Simulation summary

rev-vdW-DF2 run on N in place of one Si atom 5.4 Å below the Si-terminated C49-TiSi2(021) surface, axes a < c < b, N relaxes off the site (remark: the real surface would probably be partly covered by its own adatoms) finished: height h of N above the top atoms of the bare surface = -5.68 Å, shift of N from its lattice site = 1.94 Å, minimum N–Si interatomic distance = 1.85 Å, minimum N–Ti interatomic distance = 1.94 Å, net Bader charge of N = -1.87 e, maximum relaxation distance of any host atom = 0.30 Å
rev-vdW-DF2 run on the transition state for diffusion of N into the Ir(111) surface, the most weakly bound atom of an adsorbed layer of 5.2 N atoms/nm² (3 per cell), with the others left on the surface, between its most stable site up to 2.15 Å deep and that 2.15 to 4.3 Å deep finished: height h of N above the top atoms of the bare surface = -1.90 Å, minimum N–Ir interatomic distance = 1.83 Å, nearest-neighbor N–N distance between this atom and the rest of the layer = 3.53 Å, net Bader charge of N = -0.77 e